Task: estimate the DD-RSH-CAM result for interstitial Ni in wurtzite BeO (P63mc).
Answer: nearest-neighbor Ni-O distance (charge state +3) 1.83 Å, nearest-neighbor Ni-O distance (charge state +2) 1.85 Å, nearest-neighbor Ni-O distance (charge state +1) 1.87 Å, nearest-neighbor Ni-O distance (charge state 0) 1.75 Å, nearest-neighbor Ni-O distance (charge state -1) 1.82 Å and nearest-neighbor Ni-O distance (charge state -2) 1.76 Å

Q: What does r2SCAN meta-GGA give for interstitial Ni in ferroelectric LiTaO3 (R3c)?
A: The nearest-neighbor Ni-O distance (charge state +4) is 1.85 Å, the nearest-neighbor Ni-O distance (charge state +3) is 1.88 Å, the nearest-neighbor Ni-O distance (charge state +2) is 2.04 Å and the nearest-neighbor Ni-O distance (charge state 0) is 1.82 Å.

Q: What does r2SCAN meta-GGA give for a nickel interstitial in monoclinic ZrO2 (P2_1/c, #14)?
A: The nearest-neighbor Ni-O distance (charge state +3) is 1.79 Å.

Q: What does DD-RSH-CAM give for a nickel interstitial in MgO (Fm-3m, #225)?
A: The nearest-neighbor Ni-O distance (charge state +4) is 1.77 Å, the nearest-neighbor Ni-O distance (charge state +3) is 1.77 Å, the nearest-neighbor Ni-O distance (charge state +2) is 1.80 Å, the nearest-neighbor Ni-O distance (charge state +1) is 1.81 Å and the nearest-neighbor Ni-O distance (charge state 0) is 1.79 Å.